First-principles data

## hydroxylated (001) surface of monoclinic HfO₂ with 7.6 bridging OH groups per nm², band of the bend of OH bonded to two Hf (the 2nd highest in wavenumber of 3 such; 3 modes per cell) at the reacting site before the step O-H* + MoO2Cl2 → O-MoO2Cl* + HCl, simulation cell of 1.1 nm²
GGA-PBEsol results
remark: not checked against measurements; rough, from few k-points
per-cell infrared absorption intensity summed over x and y in the surface plane: 1100 km/mol

## adsorbed SiHCl₃ on tetragonal MoSi₂(112) (Si termination, 14.5 F/nm² preadsorbed), A = 1.24 nm²
RPBE//rev-vdW-DF2 results
remark: the same calculation in rev-vdW-DF2 missed its lab check on clean surfaces; the surface itself rearranges; the layer has a lower arrangement that the search missed; may include a further rebuilding of the surface
adsorption energy ΔE_ads (exothermic negative): 0.34 eV
adsorption energy penalty vs. the clean surface (positive = weaker binding): 0.12 eV

## trimolybdenum silicide in Pm3̄n, no. 223, vacancy-mediated migration of Sn, substitutional on the Mo site, paired with a Mo vacancy, chemical potentials limited by the elemental phases or spontaneous vacancy formation, competing compounds neglected
PBEsol on r²SCAN geometries results
remark: the same calculation in r2SCAN missed its lab check; an upper bound; diffusion in real samples may be far faster
activation energy of diffusion with equilibrium vacancies, Mo-rich: 4.21 eV
activation energy of diffusion with equilibrium vacancies, Si-rich: 3.72 eV

## (001)-oriented polar orthorhombic Hf₀.₅Zr₀.₅O₂ (space group Pca2_1) between short-circuited (110)-oriented platinum electrodes, monodomain ordered-alloy ferroelectric 8 cation layers thick, fcc Pt constrained to its in-plane lattice, abrupt interfaces, polarization with respect to Fm-3m fluorite
TASK on r²SCAN+rVV10 geometries results
remark: the same calculation in r2SCAN+rVV10 missed its lab check; the electrode is strained by up to 5.7%; an electrode reconstructed; includes any change in the interface's bonding
electron barrier with polarization pointing away from the electrode minus that with it pointing toward the electrode: -0.86 eV

## hexagonal lanthanum oxide, Co_La, spin magnetic moments of 2 and 1 μB in charge states -2 and -3, respectively
HSE results
remark: it has rearranged away from the named sites; a lower electronic state was found; the host also self-traps holes; such values missed their lab check
PL FWHM (0 K, hole capture, initial charge -3): 0.47 eV

## H-passivated Si(111) (one H per top Si) after 7.8 per nm² of H-to-F exchange, one impact of a neutral 25 eV Ar atom, at normal incidence onto a 0 K slab, aimed 0.1 Å from the highest Si, flight line 0.10 Å from F (height 1.6 Å above the top) and 0.10 Å from Si (at the top)
RPBE on r²SCAN geometries results
remark: not checked against measurements; one trajectory, not a mean
ΔE from the pre-impact slab and free projectile to the relaxed slab and everything that left it, at rest: 7.27 eV

## H/Si₀.₅Ge₀.₅(100)-(2×1) at a coverage of one H on each dimer atom, etch step (*Ge)SiH3 + *Ge-H → *Ge + *Ge + SiH4(g) (SiH4 leaving, with a neighbour's H; once the site has reacted with 2 H2), Si center with bond distances of 1.48, 1.48 and 1.49 Å to H and 2.39 Å to Ge before reaction, 2.39 Å bond cleaved, 1.22 nm² simulation cell
HSE06-D3(BJ)//r²SCAN+rVV10 results
remark: its k-points omit Γ, so the gap may be too wide; one random arrangement of the alloy
calculated thin-slab bandgap (before the etch step, surface states included): 2.16 eV
HOMO level of the slab before the etch step (E_vac = 0): -5.30 eV
E_LUMO − E_vac of the slab before reaction: -3.14 eV
calculated band gap of the thin slab at the transition state, including surface states: 0.88 eV

## germanium in Fd3̄m, no. 227, undissociated screw dislocation with interstitial He at its core,, Burgers vector 1/2⟨110⟩, line along ⟨110⟩, core structure: glide set, reconstructed with a double period, one defect per 16.1 Å of line
r²SCAN results
shortest interatomic distance from He in the bulk crystal (charge state 0): 2.51 Å
net charge on the helium atom from Löwdin population analysis, for the bulk defect with total charge 0: 0.05 e
relaxation volume in the bulk, charge state 0: 4.7 Å^3

## the reactant complex of the gas-phase ligand exchange WO(CH3)2F2 + Al(CH3)3 → WO(CH3)3F + Al(CH3)2F, singlet
PW6B95-D3(BJ)//ωB97X-D3(BJ) results
remark: not checked against measurements
relative enthalpy ΔH at 298 K (isolated reactants taken as zero): -57.9 kJ mol⁻¹

## indium gallium oxide (amorphous, 1 In per 2 Ga), O atom (bonded to 1 In and 2 Ga; to 2 In and 2 Ga without the defect; 2.91 Å from the defect) at an O vacancy holding one H (charge -1; as H on metal; the missing O was bonded to 2 In and 1 Ga; nearest metals Ga at 1.6 Å, In at 2.4 Å, In at 2.5 Å, Ga at 3.2 Å and Ga at 3.4 Å)
HSE06 on r²SCAN geometries results
remark: such values missed their lab check; a learned potential made the glass; metals trap two of the electrons, and in HSE06 such forms are almost never as stable as charge +1; includes a lasting rearrangement of the glass
electric quadrupole coupling constant C_Q of the O-17 nucleus: 6.56 MHz

## a-Ga₂O₃, O atom (bonded to 3 Ga at 1.84 to 1.96 Å), no defects, quench #5
r²SCAN results
remark: such values missed their lab check; a learned potential made the glass
electric quadrupole coupling constant C_Q of the O-17 nucleus: 6.03 MHz
electric field gradient asymmetry parameter: 0.62

## transition state of the second step of aqueous silicon–nitrogen bond cleavage by HF₂⁻ in the silicon nitride model compound Si(NH₂)₂F–NHSiH₃, 6 further explicit waters, etchant at 1 mol/L, associative path; at this point: Si-O forms
B3LYP-D4/C-PCM results
r(Si–N_leaving): 1.758 Å
magnitude of the imaginary vibrational frequency: 112 cm-1
length of the forming Si–O bond: 2.390 Å
entering group–reaction centre–leaving group angle: 170 deg

## 2H-WS2 in P63/mmc, C on S's site next to C on S's site, 2H polytype, at the measured lattice, charge -1, D3h symmetry, local vibrational mode: the 2nd highest of 5, shared by the defect's C and C, 2-fold degenerate
HSE results
harmonic wavenumber ν̃: 700 cm-1

## platinum dialuminide in Fm3̄m, no. 225, cubic fluorite, compressed along [111] with the remaining strain components free to relax
RPBE results
remark: past the first instability in r2SCAN
σ_true (compression positive) at compressive strain ε = 8%: 10.2 GPa
σ_true (compression positive) at compressive strain ε = 10%: 12.9 GPa
σ_true (compression positive) at compressive strain ε = 12%: 15.5 GPa
σ_true (compression positive) at compressive strain ε = 14%: 17.8 GPa
σ_true (compression positive) at compressive strain ε = 16%: 19.9 GPa
σ_true (compression positive) at compressive strain ε = 18%: 21.6 GPa

## α-quartz GeO2 in P3121, F on O's site next to interstitial H, charge +1, spin 1/2, about C1 symmetry, nucleus: O with 2 Ge at 1.77 to 1.78 Å, 2.42 Å from the atom with the most spin
r²SCAN on HSE06 geometries results
remark: this charge is never the stable one; the sign means little, as η is near 1
CQ(¹⁷O): 6.38 MHz

## As_Si substituent at a Si dangling-bond site with three N back-bonds near the Si₃N₄/polar-Al₀.₂₅Ga₀.₇₅N interfaces, N-face (0001̄) Al₀.₂₅Ga₀.₇₅N/a-Si₃N₄ interface 2, 1.0 Å into the Si₃N₄
HSE results
remark: one site in one model; the glass itself may hold the carrier; includes a wider rearrangement of the stack; this method missed its lab check
trap energy ET − EV for the +1/0 transition, with respect to the Al₀.₂₅Ga₀.₇₅N valence band: 0.56 eV